Calculated properties

triclinic Hg3MoSe2F6 in P-1, #2; r²SCAN+U; density of states effective mass for electrons: 0.59 m_0; effective conduction band density of states (300 K): 1.1e+19 per cm³; spacing of the two lowest conduction bands in the spin channel of the CBM: 0.46 eV; opposite-spin CB edge relative to the overall CB minimum: 0.02 eV; hole mass: 4.4 m_0; hole density-of-states effective mass: 2.5 m_0
monoclinic MnFe3Te4 in Cm, #8; r2SCAN; density of states effective mass for electrons: 3.5 m_0; effective conduction band density of states (300 K): 1.7e+20 per cm³; spacing of the two lowest conduction bands in the spin channel of the CBM: 0.12 eV; hole mass: 2.0 m_0; hole density-of-states effective mass: 3.3 m_0; valence-band effective DOS at 300 K: 1.5e+20 per cm³
monoclinic Ag2GeS3 in Cc, #9; r2SCAN; density of states effective mass for electrons: 0.17 m_0; effective conduction band density of states (300 K): 1.8e+18 per cm³; energy distance from the lowest conduction band to the next: 1.10 eV; hole mass: 1.4 m_0; hole density-of-states effective mass: 2.2 m_0; valence-band effective DOS at 300 K: 8.4e+19 per cm³
h-lithium tetrahydroborate; r2SCAN; density of states effective mass for electrons: 3.8 m_0; effective conduction band density of states (300 K): 1.9e+20 per cm³; energy distance from the lowest conduction band to the next: 0.26 eV; hole mass: 2.3 m_0; hole density-of-states effective mass: 9.3 m_0; valence-band effective DOS at 300 K: 7.2e+20 per cm³
KCu2(SeO4)2(OH)2 in C2/m; r2SCAN; density of states effective mass for electrons: 9.9 m_0; effective conduction band density of states (300 K): 7.8e+20 per cm³; spacing of the two lowest conduction bands in the spin channel of the CBM: 0.40 eV; hole mass: 6.3 m_0; hole density-of-states effective mass: 10 m_0; valence-band effective DOS at 300 K: 8.3e+20 per cm³
K2Li4AsP in Pmm2; r2SCAN; density of states effective mass for electrons: 0.32 m_0; effective conduction band density of states (300 K): 4.5e+18 per cm³; energy distance from the lowest conduction band to the next: 0.78 eV; hole mass: 0.61 m_0; hole density-of-states effective mass: 1.4 m_0; valence-band effective DOS at 300 K: 4.3e+19 per cm³
orthorhombic C10H11Cl4GaN2 in Cmc21, #36; r²SCAN+rVV10; density of states effective mass for electrons: 13 m_0; effective conduction band density of states (300 K): 1.2e+21 per cm³; energy distance from the lowest conduction band to the next: 0.00 eV; hole mass: 2.7 m_0; hole density-of-states effective mass: 2.8 m_0; valence-band effective DOS at 300 K: 1.2e+20 per cm³
Na6O(SeO4)2 in Fm-3m; r2SCAN; density of states effective mass for electrons: 0.51 m_0; effective conduction band density of states (300 K): 9.1e+18 per cm³; energy distance from the lowest conduction band to the next: 2.24 eV; energy offset between the first and second valence bands: 0.00 eV
rhombohedral Co3B7O13Cl in R3c, #161; r²SCAN+U; density of states effective mass for electrons: 22 m_0; effective conduction band density of states (300 K): 2.7e+21 per cm³; spacing of the two lowest conduction bands in the spin channel of the CBM: 0.03 eV; hole mass: 7.9 m_0; hole density-of-states effective mass: 7.5 m_0; valence-band effective DOS at 300 K: 5.2e+20 per cm³
BaSiAs2 in C2/c; r²SCAN+rVV10; density of states effective mass for electrons: 0.42 m_0; effective conduction band density of states (300 K): 6.8e+18 per cm³; energy distance from the lowest conduction band to the next: 0.25 eV; hole mass: 1.4 m_0; hole density-of-states effective mass: 4.4 m_0; valence-band effective DOS at 300 K: 2.3e+20 per cm³
NaCu3TiS4 in P-43m; r2SCAN; density of states effective mass for electrons: 4.1 m_0; effective conduction band density of states (300 K): 2.1e+20 per cm³; energy distance from the lowest conduction band to the next: 0.28 eV; hole mass: 1.0 m_0; hole density-of-states effective mass: 2.3 m_0; valence-band effective DOS at 300 K: 9e+19 per cm³
cubic Sr2LuFeO6 in Fm-3m, #225; r²SCAN+U; density of states effective mass for electrons: 4.8 m_0; effective conduction band density of states (300 K): 2.7e+20 per cm³; spacing of the two lowest conduction bands in the spin channel of the CBM: 0.04 eV; hole mass: 2.9 m_0; hole density-of-states effective mass: 5.9 m_0; valence-band effective DOS at 300 K: 3.6e+20 per cm³
K2BiInBr6 in R3; r²SCAN+rVV10; density of states effective mass for electrons: 2.0 m_0; effective conduction band density of states (300 K): 7.3e+19 per cm³; energy distance from the lowest conduction band to the next: 0.00 eV; hole mass: 0.36 m_0; hole density-of-states effective mass: 0.34 m_0; valence-band effective DOS at 300 K: 5.1e+18 per cm³
monoclinic Cs3La2NpTe6 in C2/m, #12; r²SCAN+rVV10; density of states effective mass for electrons: 0.89 m_0; effective conduction band density of states (300 K): 2.1e+19 per cm³; spacing of the two lowest conduction bands in the spin channel of the CBM: 0.12 eV; opposite-spin CB edge relative to the overall CB minimum: 0.11 eV; hole mass: 1.7 m_0; hole density-of-states effective mass: 0.95 m_0
C7H11N3O4 in P21; r²SCAN+rVV10; density of states effective mass for electrons: 10 m_0; effective conduction band density of states (300 K): 8.2e+20 per cm³; energy distance from the lowest conduction band to the next: 0.00 eV; hole mass: 6.4 m_0; hole density-of-states effective mass: 6.1 m_0; valence-band effective DOS at 300 K: 3.8e+20 per cm³
Cs2In2As2O7 in Imm2; r2SCAN; density of states effective mass for electrons: 1.1 m_0; effective conduction band density of states (300 K): 2.9e+19 per cm³; energy distance from the lowest conduction band to the next: 1.08 eV; hole mass: 5.1 m_0; hole density-of-states effective mass: 12 m_0; valence-band effective DOS at 300 K: 1.1e+21 per cm³